Simulation summary

| Crystal | Symmetry | Case | Functional | Remark | Result |
|---|---|---|---|---|---|
| gas-phase DEA pathway from AlCl(NH2) to the fragment anion NH2⁻ and its neutral counterpart AlCl | - | - | r²SCAN-D4//ωB97X-D3(BJ) | not checked against measurements | thermochemical onset at 0 K 2.12 eV |
| bilayer-stepped 4H-SiC(0001) surface covered with adsorbed hydrogen | - | band of the Si-H stretch of SiH bonded to three C (one mode per cell) at the reacting site before the step H* + H* → H2(g) (at an atom of a step's edge and the lower terrace's nearest (C-H and Si-H); with very narrow terraces), 2.6 nm² surface cell | r²SCAN+rVV10 | not checked against measurements | surface-normal component of the infrared intensity per cell 14 km/mol |
| gas-phase proton-transfer reaction BBr3 + HCOOH → BBr2OCHO + HBr | - | - | transition-state theory with Eckart tunneling on ωB97M-V//ωB97X-D3(BJ) | this method missed its lab check on rates; overstated, as the saddle lies below the reactants | log10 of the per-collision reaction probability at 100 °C in the high-pressure limit -3.7; log10 of the per-collision reaction probability at 200 °C in the high-pressure limit -4.0; log10 of the per-collision reaction probability at 300 °C in the high-pressure limit -4.2; log10 of the per-collision reaction probability at 400 °C in the high-pressure limit -4.3 |
| a-In–Ga–Zn–O with cation ratio In:Ga:Zn = 1:3:2 | - | In atom (neighbours O at 2.04, 2.16, 2.18, 2.21, 2.21 and 2.30 Å; nearest metal Ga at 2.98 Å; 4.09 Å from the defect) at interstitial H (charge 0; as H on metal; nearest metals Zn at 1.6 Å, Ga at 2.5 Å, Zn at 2.8 Å, Ga at 3.0 Å and In at 3.2 Å) | r²SCAN | a learned potential made the glass; the structure isn't a minimum in HSE06; this form is never the stable one in HSE06 | s-projected atomic spin population (PAW sphere) -0.001 electrons; p contribution to the atom's net spin in its projector augmented-wave (PAW) sphere 0.000 electrons; on-site d spin population (PAW sphere) 0.002 electrons |
| Ti2CN | I41/amd | interstitial Co, an ordered alloy | RPBE on r²SCAN geometries | not checked against measurements | impurity formation energy of Co with μ_Co = E_bulk(Co) 5.22 eV |
| dried amorphous SiO2, with strained, exposed Si and 1.4 free OH per nm² | - | reaction O-H* + SiMe3(NMe2) → O-SiMe3* + HNMe2 (first ligand exchange), 1.45 nm² supercell | ωB97M-V//r²SCAN+rVV10 with a CCSD(T) cluster correction | r2SCAN+rVV10 missed its lab check on barriers; a more strongly bound state lies off this path; one patch of a glass that a learned potential made | barrier height referenced to the adsorbed state 0.55 eV; Ea,overall incl. desorption (largest energy increase from any state to a later one) 0.55 eV |
| free-standing 2H-WS2 monolayer with Ga at the W site | - | - | r²SCAN+rVV10 with spin–orbit coupling | such values missed their lab check | trap level Et − Ev (0/+) -0.18 eV; trap depth Ec − Et (0/+) 1.89 eV; ε(+1/0) vs. vacuum -5.90 eV; trap level Et − Ev (-/0) 0.92 eV; trap depth Ec − Et (-/0) 0.79 eV; ε(0/-1) vs. vacuum -4.80 eV |
| gas-phase dissociation HfEt(NMe2)2⁺ (rearranged) → HfEt(NMe2) + NMe2⁺ | - | - | ωB97M-V//ωB97X-D3(BJ) | not checked against measurements; the spin-orbit correction may lower a closed shell slightly too much; a ground state's spin is unsure; the ion is taken intact, though it has a lower isomer | 0 K dissociation energy 7.32 eV |
| non-crystalline InGaZnO4 | - | Ga atom (neighbours O at 1.83, 1.84 and 1.86 Å; H at 1.59 Å; nearest metal Zn at 2.91 Å; 1.59 Å from the defect) at an O vacancy holding one H (charge -1; as H on metal; the missing O was bonded to 1 In, 1 Ga and 1 Zn; nearest metals Ga at 1.8 Å, Zn at 2.1 Å, In at 2.6 Å, Zn at 2.7 Å and Zn at 3.3 Å) | HSE06 ΔSCF on r²SCAN geometries | not checked against measurements; a learned potential made the glass; it may ionize in a larger cell; metals trap two of the electrons, and in HSE06 such forms are almost never as stable as charge +1; includes a lasting rearrangement of the glass; without the cell's charged background, about 0.2 eV higher per unit of positive charge | ΔBE(Ga 2p) relative to the Ga mean in the defect-free film -0.05 eV |
| polar Pca2₁ phase of Hf0.5Zr0.5O2 with 6.25 cat.% Mg and compensating vacancies on 3.12% of O sites | - | single-domain (001) epitaxial film at -2% in-plane biaxial strain, single Hf15Zr15Mg2O62 SQS, 1 ∥ long axis, 3 ∥ polarization defined relative to the fluorite phase | r²SCAN+rVV10 | not checked against measurements | piezoelectric tensor component e33 0.13 C/m2; piezoelectric tensor component e31 0.61 C/m2; piezoelectric tensor component e32 -1.31 C/m2; piezoelectric tensor component e15 0.29 C/m2; piezoelectric tensor component e24 0.96 C/m2 |
| 2×1 reconstruction of the Si0.5Ge0.5 (100) surface terminated with one chlorine per dimerized atom | - | reaction B2H6 → B2H5* + H*, 1.22 nm² supercell, gas pressure 10 Pa | transition-state theory on optB88-vdW//r²SCAN+rVV10 | r2SCAN+rVV10 missed its lab check on sticking probabilities; a lower path may exist; one random arrangement of the alloy; the product can fall back, so it assumes a further step that takes 1 s; with estimated vibrations | common logarithm of the net per-site reaction rate in s⁻¹ at 150 °C, competition from other reactions ignored -18.9; common logarithm of the net per-site reaction rate in s⁻¹ at 250 °C, competition from other reactions ignored -17.6; common logarithm of the net per-site reaction rate in s⁻¹ at 350 °C, competition from other reactions ignored -16.7; common logarithm of the net per-site reaction rate in s⁻¹ at 450 °C, competition from other reactions ignored -16.1 |
| the gas-phase dissociative electron attachment e⁻ + AlMe(NHMe) → Al(NHMe) + CH3⁻ | - | - | CCSD(T)//ωB97X-D3(BJ) | not checked against measurements | thermochemical onset at 0 K 1.60 eV |
| AlN (wurtzite), Dy content 33.3% of cation sites | - | no applied stress, one SQS realization with cell contents Al32Dy16N48 | r²SCAN+rVV10 | - | effective coordination of Al atoms 3.9; average length of bonds to Al 1.922 Å; effective coordination of Dy atoms 4.0; average length of bonds to Dy 2.232 Å; effective coordination of N atoms 3.4; average length of bonds to N 1.966 Å |
| the reaction CHC(O)O* + O* → CC(O)O* + OH* on Mo(321) | - | - | optB88-vdW//rev-vdW-DF2 | not checked against measurements | reaction energy with each species adsorbed separately 0.24 eV |
| monoclinic gallium sesquioxide | - | substitutional Li on the Ga site, 6-coordinate Ga site, mean Ga–O bond length 2.00 Å, spin-only moments 1 μB (charge -1) and 0 μB (charge -2), charge -1 in a higher-lying local minimum | r²SCAN | - | ΔQ (-1/-2) 1.31 amu^½ Å; largest atom displacement on changing charge state, -1/-2 0.09 Å |
| sphalerite zinc monoselenide | - | Ru at an interstitial site | HSE | a lower state may be missing; this method missed its lab check on levels | zero-phonon line for electron capture in charge state +2 1.55 eV; reorganization energy for electron capture by the q = +2 defect 0.47 eV; average phonon energy ⟨ħω⟩ for electron trapping at a defect of charge +2 20 meV; lower-bound estimate of the Huang–Rhys parameter S for electron trapping in charge state +2 23.5; classical barrier for electron capture by multiphonon emission at a center of charge +2 0.63 eV; luminescence peak if a centre of charge +2 captures an electron radiatively 1.08 eV |
| electron-impact dissociative attachment of SnFI gas forming SnF and I⁻ | - | - | r²SCAN-D4//ωB97X-D3(BJ) | not checked against measurements | thermochemical onset at 0 K -0.14 eV |
| amorphous HfO2 with 6.7 OH per nm² | - | HfI4 adsorbed on a full inhibitor layer of ethanol (bound by EtOH + OH* → C2H5O* + H2O; 5.9 per nm²), less one molecule per cell,, 1.19 nm² cell | transition-state theory on ωB97M-V//r²SCAN+rVV10 | not checked against measurements; one patch of a glass that a learned potential made; with estimated vibrations | Arrhenius parameter Ea of molecular desorption at 250 °C 0.82 eV; lg(k_des/s⁻¹), molecular desorption, T = 150 °C 8.0; lg(k_des/s⁻¹), molecular desorption, T = 250 °C 9.9; lg(k_des/s⁻¹), molecular desorption, T = 350 °C 11.2 |
| AlBr2* → AlBr* + Br* on the Al-terminated Al3Ta(110) surface | - | - | harmonic transition-state theory on rev-vdW-DF2 | this method missed its lab check on barriers; the surface itself rearranges | log10 of the backward rate constant in site⁻¹ s⁻¹ at 300 °C and unit coverages 11.0 |
| an isolated pair of neutral Kr and Ru atoms | - | lowest electronic state found, positive if the Ru end is positive | scalar-relativistic r²SCAN | - | dipole moment μ at an interatomic distance of 1.4 Å 0.39 D; dipole moment μ at an interatomic distance of 1.5 Å 0.31 D; dipole moment μ at an interatomic distance of 1.6 Å 0.61 D; dipole moment μ at an interatomic distance of 1.8 Å 0.24 D; dipole moment μ at an interatomic distance of 2 Å -0.10 D; dipole moment μ at an interatomic distance of 2.2 Å -0.37 D |
| wurtzite-phase GaN (0001) layer between two grounded N-terminated TiN (111) contacts | - | 8-cation-layer monodomain film, abrupt interfaces, NaCl-type TiN strained to match | RPBE on r²SCAN+rVV10 geometries | the same calculation in r2SCAN+rVV10 missed its lab check; the electrode is strained by up to 6.6%; an electrode reconstructed; sensitive to the k-mesh; includes any change in the interface's bonding | Φn(P away from electrode) − Φn(P toward electrode) 0.10 eV |
| the reaction SiClF2* → SiClF* + F* on Si-terminated NiSi2(111) | - | - | RPBE//rev-vdW-DF2 | not checked against measurements | reaction energy with each species adsorbed separately 0.25 eV |
| isolated ZnO(11-20) slab of 10 cation planes built from the P6_3mc wurtzite phase | - | adsorbate density 2 H2O/29 Å² on each face | r²SCAN+rVV10 | not checked against measurements; sensitive to the arrangement of H | layer-resolved ECoN, cation layer 7 from the higher-E_vac surface 4.0; layer-resolved ECoN, cation layer 8 from the higher-E_vac surface 4.0; layer-resolved ECoN, cation layer 9 from the higher-E_vac surface 4.0; layer-resolved ECoN, cation layer 10 from the higher-E_vac surface 3.9 |
| amorphous In-Ga-Zn oxide (In:Ga:Zn = 2:1:1) | - | Zn atom (bonded to 4 O at 1.98 to 2.08 Å), defect-free, quenched sample 5 | r²SCAN | such values missed their lab check; a learned potential made the glass | ⁶⁷Zn quadrupolar coupling constant C_Q 12.7 MHz; asymmetry parameter η of the electric field gradient tensor 0.48 |
| first transition state in the aqueous cleavage of the Ge-O bond of Ge(OH)3-OSiH3 (a cluster model of SiGe's oxide) by H2SO4 | - | 3 further explicit waters, etchant at 1 mol/L, its parts already together, associative path; at this point: Ge-O forms and H transfer | ωB97M-V/SMD//B3LYP-D4 | - | Ge–O(leaving group) Wiberg bond index 0.66; charge of the central Ge in Knizia's intrinsic atomic orbital scheme 1.76 e; leaving-oxygen IAO charge -1.00 e; Wiberg index of the developing Ge···O bond 0.34 |
| reaction NClBr2(g) → NClBr(g) + Br(g) | - | - | ωB97M-V//ωB97X-D3(BJ) | not checked against measurements | 0 K bond dissociation energy 1.03 eV |
| clean (110) surface of tungsten | - | reaction SiMe3(NHSiMe3) → C6H18NSi2* + H* (by C-H scission; SiMe3(NHSiMe3) = hexamethyldisilazane), surface cell area 1.13 nm² | r²SCAN+rVV10 | - | partial charge of the reacting W atom at the transition state from Bader analysis 0.14 e; partial charge of the reacting C atom at the transition state from Bader analysis -0.99 e; partial charge of the reacting H atom at the transition state from Bader analysis -0.10 e |
| the gas-phase dissociative electron attachment e⁻ + PtOCl2 → PtCl2 + O⁻ | - | - | PBE0-D3(BJ)//ωB97X-D3(BJ) | not checked against measurements; a ground state's spin is unsure | thermochemical onset at 0 K 1.16 eV |
| helium–beryllium neutral-atom pair in isolation | - | lowest-energy electronic state found | scalar-relativistic r²SCAN | - | highest occupied one-electron energy level at an internuclear separation of 0.05 Å -6.77 eV; highest occupied one-electron energy level at an internuclear separation of 0.07 Å -6.86 eV; highest occupied one-electron energy level at an internuclear separation of 0.1 Å -6.95 eV; highest occupied one-electron energy level at an internuclear separation of 0.125 Å -6.93 eV; highest occupied one-electron energy level at an internuclear separation of 0.15 Å -7.57 eV; highest occupied one-electron energy level at an internuclear separation of 0.2 Å -7.64 eV |
| a-In–Ga–Zn–O with cation ratio In:Ga:Zn = 5:1:3 | - | O atom (neighbours Ga at 1.85 Å (which has 4 O), Zn at 1.97 Å (4 O), In at 2.11 Å (5 O), Zn at 2.46 Å (3 O); 3.19 Å from the defect) at an O vacancy (charge 0; the missing O was bonded to 2 In and 2 Zn; nearest metals Zn at 1.7 Å, Zn at 1.8 Å, In at 2.4 Å, In at 2.7 Å and Zn at 2.7 Å) | HSE06 on r²SCAN geometries | such values missed their lab check; a learned potential made the glass | C_Q(¹⁷O) 4.60 MHz; asymmetry parameter η of the electric field gradient tensor 0.23 |
| elementary step C2H2* → 2CH* on Ti5Si3(0001) (Si/Ti-terminated) | - | - | r²SCAN+rVV10//rev-vdW-DF2 | the same calculation in rev-vdW-DF2 missed its lab check; run without spin, with rev-vdW-DF2's change with spin added; the program warned about an electronic state; the saddle has no imaginary mode on a rigid slab; the barrier may be too low, as DFT didn't follow the whole path | transition-state energy relative to the adsorbed reactant 1.89 eV |
| a-Al2O3 slab with 7.2 surface OH per nm² | - | H2 adsorbed on a full inhibitor layer of iodoethane (bound by EtI + H* → C2H5* + HI; 4.5 per nm²), 1.11 nm² supercell, gas pressure 10 Pa | transition-state theory on rev-vdW-DF2//r²SCAN+rVV10 | r2SCAN+rVV10 missed its lab check on layers' densities and losses; one patch of a glass that a learned potential made; the slab has a lower form | log10 of the fractional coverage of physisorbed or chemisorbed intact molecules in equilibrium with the gas at 250 °C, not counting reactions -7.8 |